DFT results

Q: What does HSE06 (partly with r²SCAN force constants) + T-matrix and Boltzmann transport give for Ag on C's site in 4H-SiC in P63mc (4H polytype, hexagonal (h) C site, charge +3, no free-carrier scattering, averaged over directions) (remark: the same calculation in r2SCAN missed its lab check on dopants that give free carriers; the defect's scattering is probably a little low; from a small supercell, whose images affect the defect strongly)?
A: The number density of defects degrading the 300 K lattice thermal conductivity by 10% is 2.3e+18 cm^-3 and the number density of defects degrading the 300 K lattice thermal conductivity by 50% is 4.1e+19 cm^-3.